DFT results

In3Se2S (Cm), 2D sheet, 2 layers
functional: HSE06@PBE
ionization potential: 6.16 eV

tantalum tungsten silicide TaW2Si6 (C2/m), (100)-oriented surface, 4.0 Å film
functional: r²SCAN
workfunction: 4.67 eV

ordered In0.2Al0.8P0.6As0.4(100) surface (Imm2), 6.0 Å film
functional: r²SCAN
remark: doubtful: it includes the strain energy of another functional's geometry
γ_surf: 0.95 J m⁻²

CuBiTeSe(010) surface (Pmc21), 13.1 Å film
functional: PBE+D3
ionization potential: 4.64 eV

ordered In0.8Ga0.2P0.4As0.6 (R3m)
functional: PBEsol
lowest zone-centre optic mode frequency (negative when imaginary): 32.93 1/cm

Ti2Ga, (10-10) film, about 8 Å thick, with Tl for the outermost Ga
functional: PBEsol
workfunction: 4.14 eV

SnSi4C3Ge2 (P3m1), neutral C vacancy (site 2 of 3), 30-atom cell
functional: GFN1-xTB (tight binding)
density of states N(E) averaged over approximately E_F ± 0.4 eV: 0.157 states/eV per atom

MgHf2N3I (P4/mmm)
functional: r2SCAN+SOC
calculated bandgap: 0.00 eV

MgEu intermetallic (Pm-3m), (110)-oriented surface, 11.3 Å film
functional: PW91
remark: doubtful
density of states N(E) averaged over approximately E_F ± 0.2 eV: 1.438 states/eV per atom
spin polarization near the Fermi level: 41.30 %

titanium dioxide (TiO2) (P3221), (10-11)-oriented surface, 7.8 Å film
functional: PBEsol
ionization potential: 7.92 eV
expt.: TiO2 (phase not stated): ionisation energy = 7.3 eV

HfSi3O8 (C2), neutral native Si interstitial, 24-atom cell
functional: PBEsol
calculated maximum bandgap in the neighbourhood of the Fermi energy: 2.214 eV
calculated E_gap (HOMO-LUMO): 2.168 eV

titanium zirconium tin oxide Ti2ZrSnO8 (I-4)
functional: rigid-ion Morse (force field)
G_VRH: 60.32 GPa
VRH-averaged elastic modulus E: 162.2 GPa
highest Gamma-point phonon wavenumber of the calculated cell: 857.0 1/cm

lithium gallate (LiGaO2) (P4/mmm), (110)-oriented surface, 8.5 Å film
functional: PBE+D3(BJ)
γ_surf: 0.79 J m⁻²

SnGe2N4 (P21/m), neutral Ge vacancy (site 1 of 2), 28-atom cell, from the pure elements
functional: r2SCAN+rVV10
remark: doubtful: it includes the strain energy of another functional's geometry
defect formation enthalpy ΔH_f: 9.10 eV

ordered W0.5Mo0.5S2, neutral W antisite on the Mo site in a sheet, 36-atom cell, from the pure elements
functional: BLYP
remark: doubtful: it includes the strain energy of another functional's geometry
defect formation enthalpy ΔH_f: 0.19 eV

Cu2HgSiSe4 (I-4), substitutional Ge on the Si site, 1 in 4
functional: PET-MAD-S 1.6 (machine-learned potential)
energy of substitution: 0.44 eV

lead tin selenide Pb4SnSe5 (R-3m), (11-20)-oriented surface, 6.6 Å film
functional: PBE
ionization potential: 4.04 eV

TiPdGe (P-62m), (10-10) surface, 7.6 Å film
functional: PBEsol
γ_surf: 1.84 J m⁻²

ZrTi2N3 (C2/c)
functional: PBEsol
average bond length from Zr to its 6 closest atoms: 2.209 Å

palladium tungsten oxide PdWO4 (Cmmm), 2D sheet, 1 layer
functional: rev-vdW-DF2
remark: doubtful
density of states N(E) averaged over approximately E_F ± 0.2 eV: 0.212 states/eV per atom

monoclinic lithium sulfate
functional: PBEsol
remark: doubtful
hole effective mass (harmonic mean over directions): 6.416 m_e

Sn3Se2S4, Zr substituting for Sn (site 1 of 2) in a sheet, 1 in 12
functional: LDA
conduction band minimum below the vacuum level: 5.83 eV

Cd4TeS3 (Pm-3m)
functional: PET-OMat-S (machine-learned potential)
remark: doubtful: the cell and its end members may not have kept one structure
enthalpy of mixing ΔH_mix from the Fm-3m end members CdTe and CdS: 77.21 meV/atom

titanium niobium vanadium germanide Ti2NbVGe8 (C222)
functional: rev-vdW-DF2
remark: doubtful: it includes the strain energy of another functional's geometry
enthalpy of mixing ΔH_mix from the F222 end members TiVGe4 and TiNbGe4: 0.223 meV/atom